Simulation summary

Q: What does WC give for Ba3MgTe4 (space group Pm-3m, cubic) (remark: doubtful: the cell and its end members may not have kept one structure)?
A: The BaTe–MgTe mixing energy (Fm-3m endmembers as reference) is 135.1 meV/atom.